compound  space group  case  theory  result
sinoite (disilicon dinitride oxide)  -  $\mathrm{Cl_{N}}$ center  the study of a defect (r2SCAN, against HSE06's band edges)  defect formation energy (DFE) with E$_{F}$ at the center of the band gap, under defect-favoring growth conditions 5.02 eV
BeP$_{4}$Si$_{2}$Zn  I-4  $\mathrm{Co_{i}}$ center  the study of a defect (r2SCAN, against HSE06's band edges)  defect formation energy (DFE) with E$_{F}$ at the center of the band gap, under defect-favoring growth conditions 2.40 eV; interstitial formation energy at mid-gap (elemental reference) 1.82 eV